DFT results

compound & space group & system & theory & remark & result \\
\hline
rhombohedral SnBi$_2$Se$_4$ & No. 166 & - & r2SCAN, over all directions & - & effective mass of electrons 0.19 m_e \\
orthorhombic GaBiO$_4$ & No. 65 & - & a learned potential, on slabs that it relaxed and DFT didn't & - & average surface energy of the equilibrium crystal shape from slabs relaxed with a machine-learned potential rather than DFT 0.784 J/m²; area fraction of the dominant facet family in the Wulff shape (MLIP-relaxed slabs, no DFT relaxation) 78 %; flatness of the equilibrium crystal shape from slabs relaxed with a machine-learning potential rather than DFT 1.24; elongation of the Wulff polyhedron based on surface slabs relaxed by a machine-learned force field instead of DFT 1.18; sphericity Ψ of the Wulff construction from slabs optimized with a machine-learned interatomic potential and not with DFT 0.84 \\
orthorhombic PtCuSbS$_2$(001) surface & No. 62 & slab: large & the study of adsorption in HSE06+D4 (starting from r2SCAN+rVV10's structures) & - & ΔE$_{ads}$(CO) at the HSE06-D4 level -0.77 eV \\
monoclinic Ni$_{32}$B$_{23}$P & No. 6 & spin polarisation off & r2SCAN & - & cell volume per atom 8.3 Å^3/atom \\
monoclinic Hg$_2$MgTe$_3$ & No. 9 & - & HSE06 & - & calculated smallest valence-to-conduction band separation at the same k-point 1.00 eV; calculated fundamental gap including spin–orbit effects 0.71 eV \\
Y2Mn2Co15 & R-3m & - & r2SCAN & - & mass density 7.95 g/cm3; E$_{compound}$ − E$_{competing}$ phases 2 meV per atom; cohesive energy 4.61 eV per atom; DOS at the Fermi level 0.58 per eV per atom \\
monoclinic SnTi$_9$O$_{20}$ & No. 12 & Mo incorporated on the Ti sublattice & the study of a defect (r2SCAN, against HSE06's band edges) & - & E$_{form}$ (mid-gap Fermi level, growth conditions favoring the defect) -0.98 eV \\
orthorhombic Bi$_5$Au$_3$Cs$_2$ & No. 72 & - & r2SCAN+rVV10 & - & net magnetic moment μ 0.00 Bohr magnetons per atom \\
YGa28Al3O48 & P1 & - & r2SCANh & - & mass density 5.74 g/cm3; E$_{compound}$ − E$_{competing}$ phases 21 meV per atom \\
trigonal Bi$_2$SrO$_6$(0001) surface & No. 162 & - & r2SCAN+rVV10 & perhaps lowered by a distortion & surface energy γ 1.61 J/m² \\
tetragonal SnZn$_7$Tl$_{24}$Cl$_{40}$(100) surface & No. 119 & - & r2SCAN & perhaps lowered by a distortion & surface energy γ 0.16 J/m² \\
Hf3OsCu2 & P-3m1 & (10-12) surface & r2SCAN & - & WF 4.13 eV \\